At the LDA level, the (100) surface of ZrTaIr2Si2 (Pmn21) (7.7 Å film) shows a density of electronic states g(E) within roughly 0.2 eV on either side of the Fermi level of 0.679 states/eV per atom.

At the SevenNet-l3i5 (machine-learned potential) level, HfZr2SnO8 (I-4) shows a highest Gamma-point phonon wavenumber of the calculated cell of 689.4 cm-1.

According to r²SCAN, the (10-11) surface of In4Te3 (R-3m) (11.1 Å film) has a work function Φ of 4.27 eV.

At the r²SCAN+D3(BJ) level, a 2D form of alpha-HgI2 (3 layers) shows an electron affinity χ of 4.56 eV.

According to PBE, a neutral O vacancy (site 2 of 6) in TaNb2BiO10 (Amm2) (28-atom cell, from the pure elements) has an E_form of -0.89 eV.

According to rev-vdW-DF2, a neutral Pb antisite on the S site (4-fold site) in PbZnS2 (P63mc) (32-atom cell) has a largest host-atom relaxation distance of 0.382 angstrom.

According to HSEsol, a sheet of ScNbN2Br2 (remark: doubtful) has an electron affinity χ of 5.97 eV.

At the PBEsol level, a neutral Mg antisite on the Ti site in a sheet of MgTiO3 (30-atom cell) shows a total spin moment ms of the cell of 2 μ_B and a largest single-site spin moment (m_max) of 0.284 μ_B.

According to PBE+D3(BJ), a 2D form of 2H-TaS2 (P63/mmc) (1 layer) has an enthalpy of formation of -1.08 eV/atom.

At the PBEsol level, the (110) surface of PtNi3Al4 (P4/mmm) (4.1 Å film) shows a computed band gap of 0.00 eV.

At the rev-vdW-DF2 level, Zr substituting for Sc in Sc2GaN3 (P-3m1) (1 in 8) shows a substitution energy of 0.52 eV.

At the PBEsol level, the (010) surface of InGaAlSb3 (Cm) (6.6 Å film) shows an electron affinity χ of 4.72 eV.

At the PBE level, TaW (Cmmm) shows an enthalpy of formation of -0.06 eV/atom.

At the HSE06 level, a substitutional Na impurity at the Li site in LiCo2O4 (Imma) (1 in 4) shows a total spin moment ms of the cell of 0.000 μ_B and a largest single-site spin moment (m_max) of 2.985 μ_B.

According to PBE+D3(BJ), a 2D form of NbMoS4 (Cm) (1 layer) has a work function Φ of 5.99 eV.

According to PBEsol, the (110) surface of CuSe (F-43m) (9.6 Å film) has a surface energy γ of 0.46 J m-2.

According to PBE, a 2D form of Y2BNBr2 has a cell length a of 3.807 angstrom, a unit cell dimension b of 7.159 angstrom and a distance between the outermost atomic planes of 6.672 angstrom.

At the r²SCAN level, the (110) surface of zinc-blende AlP (11.6 Å film) shows an electron affinity χ of 4.46 eV.

At the vdW-DF-cx level, a neutral Cd-on-Zn antisite in Cd3Zn2O5 (R-3m) (30-atom cell) shows a density of electronic states g(E) within roughly 0.4 eV on either side of the Fermi level of 0.026 states/eV per atom.

According to vdW-DF-C09, AlVSe2Te2 (Pm) (remark: doubtful: it includes the strain energy of another functional's geometry) has an enthalpy of formation of -0.48 eV/atom.

At the PBEsol level, the (11-20) surface of ZrTiC (R3m) (6.4 Å film) shows a density of electronic states g(E) within roughly 0.2 eV on either side of the Fermi level of 1.020 states/eV per atom.

According to PBEsol, a neutral H interstitial in ReSTe (I-4m2) (24-atom cell, from the pure elements) has an E_form of 1.25 eV.

At the r²SCAN+rVV10 level, the (101) surface of Ba-122 (BaFe2As2) (3.8 Å film) (remark: doubtful: it includes the strain energy of another functional's geometry) shows a surface energy γ of 1.36 J m-2.

At the LDA level, the (110) surface of WCrN2 (I4mm) (3.9 Å film) (remark: doubtful: the k-mesh, or the interpolation on it, may be too coarse) shows a density of electronic states g(E) within roughly 0.2 eV on either side of the Fermi level of 0.488 states/eV per atom.